With rev-vdW-DF2, we obtain for InSb₂Ga₆Al₃P₁₂ (C2) (remark: doubtful: it includes the strain energy of another functional's geometry) a ΔH_mix relative to InGa₂AlP₄ (Amm2) and SbGa₂AlP₄ (Amm2) of 21.43 meV per atom.